TiO2 (titanium(IV) oxide), (110)-cut slab, ~10 Å thick | PBE | E_vac − E_CBM: 5.98 eV
AgNO2 (silver(I) nitrite) [#44], isolated sheet, 3L | LDA | E_vac − E_CBM: 5.98 eV
zinc-blende indium monoantimonide (110), slab thickness = 9.1 Å | PBE | E_vac − E_CBM: 3.72 eV [experimental value: electron affinity = 4.59 eV (single crystal, (110) face, photoelectric threshold minus gap)]
ZrTiO4 (zirconium titanate) [#4], (001)-oriented surface, slab thickness = 10.3 Å | r2SCAN | E_vac − E_CBM: 1.39 eV
Al5PAs3Sb (11-20) [#160], slab thickness = 4.1 Å | LDA | E_vac − E_CBM: 3.83 eV
rock-salt zinc monoxide (001) [#225], slab thickness = 10.7 Å | MS2 | E_vac − E_CBM: 4.32 eV [experimental value: ZnO (wurtzite, P63mc): electron affinity = 4.35 eV]
antifluorite K2O [Fm-3m], (110) surface, 6.7 Å film | r2SCAN+D3(BJ)-ATM | E_vac − E_CBM: 1.24 eV
SrGa2H2 (11-20) [#164], slab thickness = 4.4 Å | MS2 | E_vac − E_CBM: 3.12 eV
InGa2As3 [Imm2], (100) surface, 6.1 Å film | PBEsol | E_vac − E_CBM: 4.73 eV
SrCaTi2O6 (100) [#121], slab thickness = 10.8 Å | PBE | E_vac − E_CBM: 3.75 eV
RbKCl2 (110) [#123], slab thickness = 19.7 Å | PBE+D3 | E_vac − E_CBM: 1.29 eV
Mg3SSeTe (11-20) [#156], slab thickness = 4.3 Å | PBE0@PBE | E_vac − E_CBM: 2.60 eV
stishovite (silicon(IV) oxide) [#136], (100)-oriented surface, slab thickness = 12.7 Å | PBE | E_vac − E_CBM: 3.93 eV [experimental value: SiO2 (phase not stated): electron affinity = 0.9 eV]
Ga2BAsSb2 (100) [#44], slab thickness = 7.9 Å | r2SCAN | E_vac − E_CBM: 4.33 eV
Ge2Sb2Te5 (GST225) [#8], (010)-oriented surface, slab thickness = 12.0 Å | PBEsol | E_vac − E_CBM: 4.19 eV
GeSiO4 [P21/c], (001) surface, 4.7 Å film | HSE06@PBE | E_vac − E_CBM: 3.33 eV
InGaSeTe [P3m1], sheet, 2 layers | PBE+D3(BJ) (remark: doubtful) | E_vac − E_CBM: 4.24 eV
ZnTe (zinc telluride) [#216], (110)-oriented surface, slab thickness = 15.0 Å | HSE06@PBE | E_vac − E_CBM: 3.09 eV [experimental value: ZnTe (F-43m): electron affinity = 3.5 eV (approximate value)]
BaAg2SnSe4 (001) [#23], slab thickness = 12.9 Å | PBEsol | E_vac − E_CBM: 4.39 eV
In2Ga4SeS5, cadmium incorporated on the gallium sublattice (CdGa) (site 1 of 4) in a sheet, 1 out of 12 | PBEsol | E_vac − E_CBM: 5.68 eV
CsSrBr3 [Pnma], (001) surface, 8.1 Å film | PBEsol | E_vac − E_CBM: 2.21 eV
Mg2Hg2ZnTe5 (010) [#8], slab thickness = 4.5 Å | PBE0@PBE | E_vac − E_CBM: 2.88 eV
SnGeSe2, isolated sheet | PBE0@PBE | E_vac − E_CBM: 3.49 eV
clinopyroxene magnesium metagermanate (001) [#15], slab thickness = 10.2 Å | PBEsol | E_vac − E_CBM: 3.87 eV